Calculated properties

When δ-germanium disulphide is calculated with TASK, the computed excess of the least direct gap over the band gap in TASK is 0.01 eV.
When GeIrS (P2_1/c, monoclinic) is calculated with TASK, the computed excess of the least direct gap over the band gap in TASK is 0.82 eV.
We ran TASK on TiNbVO6 (Pc, monoclinic) and found that its computed excess of the least direct gap over the band gap in TASK is 0.00 eV.
When Sr3AgHClF3 (Imm2, orthorhombic) is calculated with TASK, the computed excess of the least direct gap over the band gap in TASK is 0.45 eV.
We ran TASK on Y2InN3 (Immm, orthorhombic) and found that its computed excess of the least direct gap over the band gap in TASK is 0.37 eV.
When Ca9Zr5Sn4N18 (C2/m, monoclinic) is calculated with TASK, the computed excess of the least direct gap over the band gap in TASK is 0.07 eV.
We ran TASK on InWO4 (Pnma) and found that its computed excess of the least direct gap over the band gap in TASK is 0.11 eV.
When HfTiS6 (P-1) is calculated with TASK, the computed excess of the least direct gap over the band gap in TASK is 0.04 eV.
We ran TASK on YSbS3 (Pnma) and found that its computed excess of the least direct gap over the band gap in TASK is 0.12 eV.
We ran TASK on InGa7Se11 (P1) and found that its computed excess of the least direct gap over the band gap in TASK is 0.08 eV.
When CdTi2O5 (Cmcm, orthorhombic) is calculated with TASK, the computed excess of the least direct gap over the band gap in TASK is 0.33 eV.
When CaAl2C2 (P-3m1) is calculated with TASK, the computed excess of the least direct gap over the band gap in TASK is 1.15 eV.
When trigonal trimagnesium diarsenide is calculated with TASK, the computed excess of the least direct gap over the band gap in TASK is 0.63 eV.